Simulation summary

B19 TiPt, -2% equibiaxial strain in (100) | OFR2 | density of states within about 0.2 eV of the Fermi energy: 0.871 states/eV per atom | average vF: 3.827 10⁵ m/s
Ag7 Ga2 (P-3m1), uniaxially strained by +2% along [0001] | HSE06 | density of states within about 0.2 eV of the Fermi energy: 0.224 states/eV per atom
Cr1 N5 Ti3 V1 (R3m) | r2SCAN | density of states within about 0.2 eV of the Fermi energy: 0.467 states/eV per atom | spin polarization around the Fermi energy: 16.29 % | maximum local spin moment: 2.640 μB
Co4 Ru1 Zr1 (F-43m), under biaxial strain of +2% in the (001) plane, other dimensions fixed | PBEsol | density of states within about 0.2 eV of the Fermi energy: 1.145 states/eV per atom | spin polarization around the Fermi energy: -59.75 % | maximum local spin moment: 1.489 μB | mean in-plane stress (negative in compression): 9.036 GPa
TaW6Nb (P4/mmm) | LDA | density of states within about 0.2 eV of the Fermi energy: 0.392 states/eV per atom
Co2 Cu3 Pt2 (C2/m), +1.5% equibiaxial strain in (001) | PBEsol | density of states within about 0.2 eV of the Fermi energy: 1.007 states/eV per atom | spin polarization around the Fermi energy: -61.47 % | maximum local spin moment: 1.713 μB | total energy per atom referenced to zero strain: 5.584 meV atom⁻¹ | mean in-plane stress (negative in compression): 4.798 GPa
Au6 Pb1 Sr2 (Fm-3m) | r2SCAN | density of states within about 0.2 eV of the Fermi energy: 0.301 states/eV per atom
ordered Hf0.2Zr0.8Zn (P4/mmm), uniaxially strained by +1.6% along [100] | vdW-DF | density of states within about 0.2 eV of the Fermi energy: 0.305 states/eV per atom
Ba1 Sb1 Y1 (I4/mmm), constrained to the BaYBi lattice | HSE06 | density of states within about 0.2 eV of the Fermi energy: 0.858 states/eV per atom
Rh3Pt4 (Immm) | MGGAC | density of states within about 0.2 eV of the Fermi energy: 1.676 states/eV per atom
ordered Mg1.5Zn0.5Au (Cmmm), -3% axial strain along [010] at fixed cross-section | PBEsol (remark: doubtful: the k-mesh, or the interpolation on it, may be too coarse) | density of states within about 0.2 eV of the Fermi energy: 0.257 states/eV per atom
Pd1 Pt1 Si2 (Pmc2_1) | LDA | density of states within about 0.2 eV of the Fermi energy: 0.250 states/eV per atom